| compound | system | method | remark | result |
|---|---|---|---|---|
| zinc(II) selenide (ZnSe) | Ge substitutional on Se (Ge_Se) | HSE06 hybrid DFT | - | distance from the Ge atom to its nearest neighbour, Se (charge +4) 2.56 Å; displacement of the Ge atom from the lattice site (charge +4) 1.99 Å |
| paraguanajuatite (bismuth triselenide) | Ge substitutional on Bi (Ge_Bi) | HSE06 hybrid DFT | - | distance from the Ge atom to its nearest neighbour, Se (charge +1) 2.39 Å; displacement of the Ge atom from the lattice site (charge +1) 0.70 Å; distance from the Ge atom to its nearest neighbour, Se (charge -1) 2.67 Å; displacement of the Ge atom from the lattice site (charge -1) 0.01 Å |
| single Ge atom adsorbed on a suspended 2H-MoSe2 monolayer | - | HSE06 hybrid DFT | such sites, shapes and spins missed their lab check | distance from the Ge atom to its nearest neighbour, Se (charge -1) 2.45 Å; height of the Ge atom above the sheet's outer atomic plane (charge -1) 2.38 Å; Bader charge of the Ge atom (charge -1) 0.09 e |